DFT results

Crystal & Symmetry & Theory & Result \\
\hline
LiSc2CF3 & P63/mmc & r2SCAN meta-GGA & shear modulus G 58.4 GPa; Young modulus 144 GPa \\
Rb$_2$Au$_3$ & No. 71 & r2SCAN meta-GGA & mass density 8.68 g cm⁻³; energy relative to competing phases -23 meV/atom; E$_{coh}$ 2.69 eV atom⁻¹; electronic DOS g(E$_F$) 0.19 per eV per atom \\